DFT results

DD-r2SCANH with spin-orbit coupling predicts that CsAgAu<sub>2</sub>S<sub>2</sub> (Cmcm, no. 63) has a calculated band-gap energy of 3.59 eV. r2SCAN+rVV10 predicts that Bi<sub>13</sub>O<sub>12</sub>Cl<sub>15</sub> (P-1, no. 2) (no spin) has a calculated band-gap energy of 2.90 eV. DFT (r2SCAN) predicts that LiCu<sub>3</sub>Si (Fm-3m, no. 225) has a calculated band-gap energy of 0.00 eV. r2SCAN+U gives Li<sub>2</sub>MnI<sub>4</sub> (I-42m, no. 121) a calculated band-gap energy of 3.77 eV. r2SCAN+U predicts that Rb2NiFeO4 (C2) has a calculated band-gap energy of 1.86 eV. r2SCAN+rVV10 gives Cu<sub>2</sub>O<sub>3</sub> (Fdd2, no. 43) a calculated band-gap energy of 0.39 eV. hybrid DFT (HSE06) gives Al1 Cl6 Li1 Tl2 (Fm-3m, #225) a calculated band-gap energy of 5.18 eV. r2SCAN+U gives Na<sub>2</sub>MnPdF<sub>6</sub> (P2<sub>1</sub>/c, no. 14) a calculated band-gap energy of 1.55 eV.